{"compound": "FeCo4Ni2", "space_group": "#160", "system": "under biaxial strain of -1.5% in the (0001) plane, other dimensions fixed", "method": "MEAM (force field)", "energy difference ΔE with respect to the unstrained lattice [meV atom⁻¹]": 7.922, "mean biaxial stress (tension positive) [GPa]": -7.921}